DFT results

formula, symmetry, system, method, remark, result
Au₂Li, P-3m1, +2.4% (0001) biaxial strain, PBEsol, -, density of electronic states g(E) within roughly 0.2 eV on either side of the Fermi level 0.253 states/eV per atom; average band velocity magnitude at EF 11.69 10⁵ m/s; mean biaxial stress (tension positive) 5.893 GPa
GaAl₅P₆, P31m, "+1.6% biaxial strain in (0001), no Poisson relaxation", PET-MAD-S 1.6 (machine-learned potential), without LO-TO splitting, highest Γ-point phonon frequency 417 1/cm